Computed values

DFT-r2SCAN run on Ca3MgPt3 (Cmcm) finished: density of electronic states at ε_F = 0.35 per eV per atom
DFT-r2SCAN run on monoclinic Y₄As₂PSe (P2/m, no. 10) finished: mean imaginary dielectric constant ε₂ due to interband transitions at wavelengths of 800 to 2500 nm = 0.53
r2SCAN+U run on Li2FeV(P2O7)2 (P1) finished: number of 2p electrons per oxygen atom in filled states = 5.1, centre of gravity of the occupied O 2p states with respect to the top of the valence band = -4.49 eV
DFT-r2SCAN run on orthorhombic Rh₂SbAs (Pmc2₁, no. 26) finished: absorption cross section per unit volume of a small sphere in water from 400 to 700 nm = 13 μm²/μm³, absorption cross section per unit volume of a small sphere in water from 700 to 1350 nm = 4.8 μm²/μm³